First-principles data

BEEF-vdW predicts that monoclinic vanadium ditelluride ((010) biaxial strain, ε = +2%) has an average DOS within approximately ±0.2 eV of the Fermi level of 0.658 states/eV per atom, an energy difference ΔE with respect to the unstrained lattice of 4.024 meV atom⁻¹ and a mean in-plane stress (negative in compression) of 1.224 GPa. rev-vdW-DF2 gives tetragonal TaMoN (tantalum molybdenum nitride) [P4/nmm] an average DOS within approximately ±0.2 eV of the Fermi level of 0.270 states/eV per atom. SCAN gives hexagonal NbMo$_{2}$Ru$_{3}$ intermetallic [P$\bar{6}$m2] an average DOS within approximately ±0.2 eV of the Fermi level of 0.923 states/eV per atom. HSE06 gives cubic PbSe$_{2}$ (lead diselenide) [Fm$\bar{3}$m] an average DOS within approximately ±0.2 eV of the Fermi level of 1.117 states/eV per atom and a ⟨v$_{F}$⟩ of 4.550 10⁵ m/s.